DFT results

| formula | case | method | remark | result |
|---|---|---|---|---|
| SiCl3I adsorbed on Si-terminated HfSi(210) (axes b < c < a) | - | detailed balance with unit sticking on RPBE//rev-vdW-DF2 | the same calculation in rev-vdW-DF2 missed its lab check on binding energies; an adsorbate has partly split | log10(k_des/s⁻¹) at 200 °C 9.1; log10(k_des/s⁻¹) at 300 °C 10.3; log10(k_des/s⁻¹) at 400 °C 11.2 |
| amorphous InGaZnO4 quenched at 270 K/ps | Zn atom (bonded to 4 O; 2.76 Å from the defect) at interstitial H (charge -1; as a hydroxyl; nearest metals Zn at 2.5 Å, In at 2.5 Å, In at 2.7 Å, Zn at 2.7 Å and Zn at 2.8 Å) | LAK on r2SCAN geometries | such values missed their lab check; a learned potential made the glass; the structure isn't a minimum in HSE06; it may ionize in a larger cell; metals trap two of the electrons, and in HSE06 such forms are almost never as stable as charge +1; includes a lasting rearrangement of the glass | C_Q (e²qQ/h) of ⁶⁷Zn 24.1 MHz |
| clean tungsten (110) surface | ordered monolayer of the phosphonic acid C18H39O3P (R-PO(OH)2 → RPO3* + H2, R = octadecyl), 2-molecule cell, 4.04 molecules/nm² | optB88-vdW on rev-vdW-DF2 geometries | not checked against measurements | grafting energy per molecule from the vapour onto the ungrafted surface (favourable when negative) -5.55 eV |
| α-quartz SiO2 | As-H pair (As_Si–H_i), spin-polarized, total moment 0 μB at charge state +2 and 1 μB at charge state +1 | HISS + one-dimensional multiphonon theory with HSE06 coupling | it has rearranged away from the named sites; one charge is never the lowest (negative U); the pair isn't bound at some charges; one vibration describes it poorly; the repulsion is overstated; such values missed their lab check badly, and real capture can be far faster | direct nonradiative multiphonon hole capture cross section at T = 300 K, initial charge state +1 1.8e-24 cm² |
| amorphous In-Ga oxide (In:Ga = 1:5) | O atom (bonded to 3 Ga; 2.65 Å from the defect) at an O vacancy holding two H (charge +2; as one H on metal and a hydroxyl; the missing O was bonded to 1 In and 3 Ga; nearest metals Ga at 1.9 Å, Ga at 2.2 Å, Ga at 2.3 Å, In at 2.5 Å and Ga at 3.6 Å) | r2SCAN | such values missed their lab check; a learned potential made the glass | ¹⁷O quadrupolar coupling constant C_Q 5.59 MHz; EFG tensor asymmetry 0.54 |
| WOCl4 on an initially clean TiO2(101) surface, anatase polymorph | coverage 0.86 per nm², reacted: split into WOCl3 (on O and Ti) and Cl (on Ti), 1 W-Cl bond opened | r2SCAN+rVV10 | not checked against measurements; other products may be lower | E_ads for reactive adsorption from the gas phase (negative if exothermic) -1.82 eV |
| C on Se's site in free-standing monolayer 2H-WSe2 | - | r2SCAN+rVV10 + spin-orbit coupling | such values missed their lab check | (0/-) CTL above the VBM 0.86 eV; (0/-) CTL below the CBM 0.56 eV; (0/-1) charge transition level relative to the vacuum level -4.23 eV; (-/2-) CTL above the VBM 1.93 eV; (-/2-) CTL below the CBM -0.52 eV; (-1/-2) charge transition level relative to the vacuum level -3.16 eV |
| gaseous CrBr4 | name: chromium tetrabromide | binary-encounter-Bethe (BEB) theory on Hartree-Fock orbitals with an ωB97M-V threshold | not checked against measurements; its ionization threshold is unsure; Hartree-Fock's electronic state may differ from DFT's | total electron-impact ionization cross section at 100 eV 16.8 Å²; total electron-impact ionization cross section at 200 eV 12.9 Å²; total electron-impact ionization cross section at 500 eV 7.43 Å²; total electron-impact ionization cross section at 1000 eV 4.47 Å² |